Al3B2P5 [R3m], Ga substituting for Al (site 2 of 3), 1 in 9 by SCAN+rVV10 (remark: doubtful: it includes the strain energy of another functional's geometry) -> substitution energy 0.4 eV
Ir5InAl4 [P4/mmm], (101) surface, 8.8 Å film by HSE06 -> density of states within about 0.2 eV of the Fermi level 0.291 states/eV per atom